r2SCAN+rVV10 run on (10-10)-oriented GaN with one Ga–NH2 bond per surface Ga and one N–H bond per surface N, etch step *Ga + *NH2 + HF(g) → *Ga-F + NH3(g) (HF turning NH2 into NH3), lateral cell size: 0.99 nm² (remark: the saddle covers only a later part of the step; charges from the smooth valence density) finished: net Bader charge on the Ga atom involved in the reaction at the transition state = 1.70 e, net Bader charge on the N atom involved in the reaction at the transition state = -1.38 e, net Bader charge on the F atom involved in the reaction at the transition state = -0.83 e, net Bader charge on the H atom involved in the reaction at the transition state = 0.53 e
DD-r2SCAN run on β-gallium oxide, chlorine incorporated on the oxygen sublattice next to lithium incorporated on the gallium sublattice, most favourable atomic arrangement for each defect charge (remark: not checked against measurements) finished: lowest principal value of the defect elastic dipole, q = -1, Fermi energy at the valence-band maximum (expansion positive) = 8.0 eV, middle principal elastic dipole moment at charge -1, Fermi level at VBM (sign convention: positive expands the crystal) = 10.7 eV, maximum eigenvalue of the elastic dipole tensor Pij for q = -1 and EF = E_VBM (positive = expansive) = 10.9 eV